Rb2ZnU3S8 [R3m] was studied in r2SCAN+rVV10, where its magnetic polarization J equals 0.16 T.
Within r²SCAN, Rb2LaOsO6 [Fm-3m] is found to have a magnetic polarization J of 0.069 T and an electron spin polarisation at εF of 75 %.